First-principles data

Crystal, Space group, System, Theory, Remark, Result
dissociation of adsorbed CCCH2CH2C(O)O into adsorbed CCCH2CH2CO and O on Ir(100), -, -, RPBE//rev-vdW-DF2, -, activation barrier from the adsorbed reactant 0.53 eV
the aqueous cleavage of the Ti-O bond of Ti(OSiH3)2(OH)-OSiH3 (a cluster model of a silicate of Ti) by HF, -, "3 further explicit waters, etchant at 1 mol/L, a path on which the metal first binds the new group", ωB97M-V/SMD//B3LYP-D4, "this method missed its lab check; the metal has fewer neighbors than in many solids, so may react far more easily than its film; the metal may hold too few waters; ωB97M-V's barriers on metals are below measured ones; forms with a further bridge, which can be much lower, were left out", "Gibbs energy barrier at 25 °C (largest rise from the reactants or any minimum reached first) 51.7 kJ/mol; log10 of the Eyring rate per bond in s⁻¹ (25 °C, 1 mol/L of etchant) 3.7"
"Ru(0001), with a full layer of H in fcc hollows", -, "C atom (in a molecule with no bond to the surface; bonded to 3 H and In; one of 3 alike) of intact adsorbed InMe3, coverage 0.99 per nm²", PBEsol ΔSCF on r2SCAN+rVV10 geometries, not checked against measurements, "core-level C 1s binding-energy shift (relative to C bonded to 3 H and In in gaseous InMe3, after adding the adsorbate-free surface's work function) -1.69 eV"
decomposition of Co(CH2CHCH2)(CO)3* to Co(CH2CHCH2)(CO)2* + CO* on Cl-covered Co/Si-terminated CoSi(100) at 6.4 Cl/nm², -, slab area 1.56 × 10⁻¹⁴ cm² per cell, optB88-vdW//rev-vdW-DF2, "the same calculation in rev-vdW-DF2 missed its lab check on clean surfaces' barriers; the barrier may be too high, as the path starts above the reactants' lowest state; the saddle has no imaginary mode on a rigid slab; the surface itself rearranges; the layer rearranges into a higher form than its reference, and a lower one may exist", energy of the transition state relative to the gas-phase reactant 0.30 eV
amorphous In-Ga-Zn oxide (In:Ga:Zn = 2:1:2), -, "Ga atom (bonded to 4 O; to 5 O without the defect; 2.14 Å from the defect) at an O vacancy (charge 0; the missing O was bonded to 2 In and 1 Ga; nearest metals In at 1.5 Å, In at 2.0 Å, Ga at 2.1 Å, Ga at 3.2 Å and Zn at 3.4 Å)", r2SCAN meta-GGA, such values missed their lab check; a learned potential made the glass, quadrupole coupling C_Q of ⁷¹Ga 19.0 MHz; field-gradient asymmetry η 0.55
gaseous Rh(CH3O)F5, -, -, PW6B95-D3(BJ)//ωB97X-D3(BJ), spin-contaminated; a ground state's spin is unsure, energy of the quartet relative to the doublet -3.1 kJ/mol
cubic silicon (Si), Fd-3m, "Hf interstitial at the perfect screw (0°) dislocation, Burgers vector 1/2⟨110⟩, line along ⟨110⟩, core structure: glide set, reconstructed with a double period, one defect per 15.4 Å of line", HSE06 on r2SCAN geometries, the same calculation in r2SCAN missed its lab check, "binding energy to the dislocation (positive if they attract, Fermi level at mid-gap, charge 0 at the core and +1 in the bulk) 1.70 eV; binding energy to the dislocation (positive if they attract, charge +1) 1.55 eV; binding energy to the dislocation (positive if they attract, charge 0) 2.07 eV"
amorphous SiO2 with 4.1 OH per nm², -, "band of the bend of OH bonded to Si (mixed with the motion of the slab's own bonds; the 2nd highest in wavenumber of 3 such; one mode per cell) at the reacting site after the step O-H* + O-MoCl4* → (O)2MoCl3* + HCl (earlier: MoCl5 binds at O-H and loses Cl as HCl), 1.5 nm² cell", r2SCAN+rVV10, "such values missed their lab check in r2SCAN+rVV10; one small patch, and a learned potential made the glass; the product may have lower forms", harmonic wavenumber 867 cm-1
uncovered TiN(100) substrate, -, "one impact of a neutral 50 eV Ar atom, normally incident, impact parameters 0.63 Å (N, at the top) and 1.49 Å (Ti, 0.2 Å below the top), 0 K, depth zero at the highest host atom, positive inward, negative outward", r2SCAN molecular dynamics, "one trajectory, not a mean", gain in potential energy (at 245.9 fs) 14.92 eV; gain in potential energy (at 370.6 fs) 10.90 eV
gas-phase ion-pair formation e⁻ + ZnMe(iBu) → Zn(iBu)⁺ + CH3⁻ + e⁻, -, -, CCSD(T)//ωB97X-D3(BJ), not checked against measurements, thermochemical threshold energy at 0 K 9.84 eV
polar orthorhombic hafnia, Pca2_1, substitutional Fe on the Hf site, r2SCAN meta-GGA, this charge state isn't settled, "local moment on the Fe atom (charge +1, in its PAW sphere) 2.58 μB; local moment on the Fe atom (charge 0, in its PAW sphere) 3.43 μB; local moment on the Fe atom (charge -1, in its PAW sphere) 4.12 μB; local moment on the Fe atom (charge -2, in its PAW sphere) 3.65 μB; local moment on the Fe atom (charge -3, in its PAW sphere) 3.15 μB; local moment on the Fe atom (charge -4, in its PAW sphere) 2.62 μB"
cubic Al3InP4, P-43m, "substitutional Fe on the In site, ordered alloy", HSE06 hybrid DFT, less sure for a partly filled d or f shell; the host's gap may be too narrow; this method missed its lab check, transition level above valence band (0/-1) 1.02 eV; transition level below conduction band (0/-1) 1.39 eV